First-principles data

We ran r²SCAN-D4//ωB97X-D3(BJ) on the gas-phase ion-pair formation e⁻ + AsH(NEt2)2 → AsH(NEt2)⁻ + NEt2⁺ (rearranged) + e⁻ (remark: not checked against measurements) and found that its thermochemical threshold at 0 K is 6.31 eV.
We ran PBE0-D3(BJ)//ωB97X-D3(BJ) on the fragmentation of gaseous MoF5(NiPr2) into MoF5 and NiPr2⁻ upon electron capture (remark: not checked against measurements) and found that its thermochemical threshold at 0 K is 1.25 eV.
We ran CCSD(T)//ωB97X-D3(BJ) on the gas-phase dissociative ionization e⁻ + AsMe2(OSiMe3) → AsMe(OSiMe3)⁺ + CH3 + 2 e⁻ (remark: not checked against measurements) and found that its thermochemical threshold at 0 K is 9.84 eV.
When the gas-phase ion-pair formation e⁻ + LaH(OEt)2 → La(OEt)2⁺ + H⁻ + e⁻ is calculated with r²SCAN-D4//ωB97X-D3(BJ) (remark: not checked against measurements), the thermochemical threshold at 0 K is 6.73 eV.
We ran r²SCAN-D4//ωB97X-D3(BJ) on the gas-phase ion-pair formation e⁻ + AsCl2(hmds) → AsCl2⁻ + hmds⁺ (rearranged) + e⁻ (hmds: bis(trimethylsilyl)amido) (remark: not checked against measurements; a ground state's spin is unsure) and found that its thermochemical threshold at 0 K is 7.11 eV.
When the gas-phase dissociative electron attachment e⁻ + W(CO)4(PMe3) → W(CO)4⁻ + PMe3 is calculated with r²SCAN-D4//ωB97X-D3(BJ) (remark: not checked against measurements), the thermochemical threshold at 0 K is 0.08 eV.
We ran r²SCAN-D4//ωB97X-D3(BJ) on the gas-phase dissociative electron attachment e⁻ + SbCl2(OtBu) → SbCl2⁻ + OtBu (remark: not checked against measurements; a ground state's spin is unsure) and found that its thermochemical threshold at 0 K is 1.21 eV.
When the gas-phase dissociative electron attachment e⁻ + Ru(CO)(PMe3) → Ru(PMe3)⁻ + CO is calculated with CCSD(T)//ωB97X-D3(BJ) (remark: not checked against measurements; some of this molecule's thresholds have a large triples correction; a ground state's spin is unsure), the thermochemical threshold at 0 K is 1.78 eV.
We ran r²SCAN-D4//ωB97X-D3(BJ) on the gas-phase dissociative electron attachment e⁻ + AsMe2(OSiMe3) → AsMe2 + OSiMe3⁻ (remark: not checked against measurements) and found that its thermochemical threshold at 0 K is 0.76 eV.
When the gas-phase dissociative ionization e⁻ + ScH(OiPr)2 → Sc(OiPr)2⁺ + H + 2 e⁻ is calculated with r²SCAN-D4//ωB97X-D3(BJ) (remark: not checked against measurements), the thermochemical threshold at 0 K is 8.38 eV.
We ran PBE0-D3(BJ)//ωB97X-D3(BJ) on the gas-phase dissociative ionization e⁻ + LaCp2(SH) → LaCp2 + SH⁺ + 2 e⁻ (remark: not checked against measurements) and found that its thermochemical threshold at 0 K is 14.33 eV.
When the gas-phase dissociative electron attachment e⁻ + TiF4(NCMe) → TiF4⁻ + MeCN (NCMe: acetonitrile) is calculated with CCSD(T)//ωB97X-D3(BJ) (remark: not checked against measurements; some of this molecule's thresholds have a large triples correction), the thermochemical threshold at 0 K is -1.07 eV.
We ran ωB97M-V//ωB97X-D3(BJ) on the gas-phase ion-pair formation e⁻ + InMe(NMe2)2 → InMe(NMe2)⁻ + NMe2⁺ (rearranged) + e⁻ (remark: not checked against measurements) and found that its thermochemical threshold at 0 K is 6.63 eV.
When the gas-phase dissociative ionization e⁻ + As(OH)(OiPr)2 → As(OH)(OiPr)⁺ + OiPr + 2 e⁻ is calculated with B2GP-PLYP-D3(BJ)//ωB97X-D3(BJ) (remark: not checked against measurements), the thermochemical threshold at 0 K is 10.39 eV.
When the gas-phase dissociative ionization e⁻ + Ni(OH)(dmamp) → Ni(OH)⁺ + dmamp + 2 e⁻ (dmamp: 1-dimethylamino-2-methyl-2-propoxo) is calculated with B2GP-PLYP-D3(BJ)//ωB97X-D3(BJ) (remark: not checked against measurements), the thermochemical threshold at 0 K is 13.13 eV.